DFT results

According to r²SCAN+rVV10, the (011) surface of non-polar orthorhombic (Pbcn) ZrO2 (with water at a chemical potential of -1.0 eV from a free molecule's energy at 0 K, lowest termination found) (remark: this method missed its lab check; the Pbcn crystal isn't quite a minimum) has a surface energy of 1.11 J/m².